Computed values

Task: estimate the harmonic transition-state theory on r²SCAN+rVV10//rev-vdW-DF2 result for the reaction CH3C(CH3)C(CH3)CH3* → CH3C(CH2)C(CH3)CH3* + H* on Ru(0001) (remark: the same calculation in rev-vdW-DF2 missed its lab check on barriers).
Answer: log10(k<sub>1</sub>/s⁻¹), forward step, T = 200 °C 11.0, log10(k<sub>1</sub>/s⁻¹), forward step, T = 300 °C 11.2, log10(k<sub>1</sub>/s⁻¹), forward step, T = 400 °C 11.3, log10 k<sub>b</sub> (s⁻¹ per site, unit coverages) at 300 °C 4.9 and log10 of the reactive uptake coefficient per gas-surface collision at T = 300 °C 0.0

Q: What does harmonic transition-state theory on r²SCAN+rVV10//rev-vdW-DF2 give for Ir(CH<sub>2</sub>CHCH<sub>2</sub>)(CH<sub>2</sub>CCH<sub>2</sub>)* dissociation into Ir(CH<sub>2</sub>CHCH<sub>2</sub>)* and CH<sub>2</sub>CCH<sub>2</sub>* on Ir(211) (remark: the same calculation in rev-vdW-DF2 missed its lab check on barriers)?
A: The log10(k<sub>1</sub>/s⁻¹), forward step, T = 200 °C is 4.7, the log10(k<sub>1</sub>/s⁻¹), forward step, T = 300 °C is 6.2, the log10(k<sub>1</sub>/s⁻¹), forward step, T = 400 °C is 7.3 and the log10 k<sub>b</sub> (s⁻¹ per site, unit coverages) at 300 °C is 5.2.

Q: What does harmonic transition-state theory on rev-vdW-DF2 give for the reaction Rh(C2H4)2(Cp)* → Rh(C2H4)(Cp)* + C2H4* on Rh(111) precovered with 5.1 H per nm² (cell cross-section 1.57 nm^2) (remark: this method missed its lab check on clean surfaces' barriers; a lower path, on which other bonds change too, may exist; only an estimate, as no saddle converged; may be too fast, as any rise to the separated fragments isn't counted)?
A: The log10(k<sub>1</sub>/s⁻¹), forward step, T = 200 °C is 3.3, the log10(k<sub>1</sub>/s⁻¹), forward step, T = 300 °C is 5.4 and the log10(k<sub>1</sub>/s⁻¹), forward step, T = 400 °C is 7.0.

Q: What does harmonic transition-state theory on rev-vdW-DF2 give for the reaction Mo((CH3)3CN)2(N(CH3)2)2* + H* → Mo((CH3)3CN)2(N(CH3)2)* + HN(CH3)2* on Mo(111) (remark: this method missed its lab check on barriers; only an estimate, as no saddle converged)?
A: The log10 of the forward reaction rate per site in s⁻¹ at unit coverages and 200 °C is 13.0, the log10 of the forward reaction rate per site in s⁻¹ at unit coverages and 300 °C is 13.1, the log10 of the forward reaction rate per site in s⁻¹ at unit coverages and 400 °C is 13.1 and the log10 k<sub>b</sub> (s⁻¹ per site, unit coverages) at 300 °C is 2.3.

Q: What does harmonic transition-state theory on rev-vdW-DF2 give for the reaction Ni(cyclo[CCHCHCHCH])(Cp)* → Ni(Cp)* + cyclo[CCHCHCHCH]* on Al/Ni-terminated NiAl(110) (remark: this method missed its lab check on barriers; the saddle has no imaginary mode on a rigid slab)?
A: The log10(k<sub>1</sub>/s⁻¹), forward step, T = 200 °C is 7.6, the log10(k<sub>1</sub>/s⁻¹), forward step, T = 300 °C is 8.5, the log10(k<sub>1</sub>/s⁻¹), forward step, T = 400 °C is 9.1 and the log10 k<sub>b</sub> (s⁻¹ per site, unit coverages) at 300 °C is 7.3.

Task: estimate the harmonic transition-state theory on rev-vdW-DF2 result for NHNH* → NHN* + H* on N/Ti-terminated TiN(100) (remark: this method missed its lab check on barriers).
Answer: log10(k<sub>1</sub>/s⁻¹), forward step, T = 200 °C -1.9, log10(k<sub>1</sub>/s⁻¹), forward step, T = 300 °C 0.7, log10(k<sub>1</sub>/s⁻¹), forward step, T = 400 °C 2.5, log10 k<sub>b</sub> (s⁻¹ per site, unit coverages) at 300 °C 7.3 and log10 of the reactive uptake coefficient per gas-surface collision at T = 300 °C 0.0

Q: What does harmonic transition-state theory on r²SCAN+rVV10//rev-vdW-DF2 give for the reaction SiH<sub>2</sub>CH<sub>2</sub>CHCH<sub>2</sub>(a) → SiHCH<sub>2</sub>CHCH<sub>2</sub>(a) + H(a) on δ-Ni<sub>2</sub>Si(100), Ni termination, b < a < c axis convention (remark: the same calculation in rev-vdW-DF2 missed its lab check on barriers)?
A: The log10(k<sub>1</sub>/s⁻¹), forward step, T = 200 °C is 8.8, the log10(k<sub>1</sub>/s⁻¹), forward step, T = 300 °C is 9.7, the log10(k<sub>1</sub>/s⁻¹), forward step, T = 400 °C is 10.4 and the log10 k<sub>b</sub> (s⁻¹ per site, unit coverages) at 300 °C is 13.1.

Task: estimate the harmonic transition-state theory on optB88-vdW//rev-vdW-DF2 result for the reaction Mo((CH3)3CN)2(N(CH3)2)N* → Mo((CH3)3CN)2N* + N(CH3)2* on Mo/N-terminated β-Mo2N(001) (remark: the same calculation in rev-vdW-DF2 missed its lab check on barriers; the program warned about an electronic state).
Answer: log10(k<sub>1</sub>/s⁻¹), forward step, T = 200 °C 6.0, log10(k<sub>1</sub>/s⁻¹), forward step, T = 300 °C 7.3, log10(k<sub>1</sub>/s⁻¹), forward step, T = 400 °C 8.2 and log10 k<sub>b</sub> (s⁻¹ per site, unit coverages) at 300 °C 10.6